Task: estimate the rev-vdW-DF2 result for Mo(C₆H₆)₂(ads) on clean Mo(110) (intact molecule, surface coverage 0.89 nm^-2) (remark: partly dissociated, with a bond stretched by over 18%; at best metastable, as a reacted form is lower in r2SCAN+rVV10).
Answer: min d(Mo–Mo) (adsorbate–substrate) 2.69 Å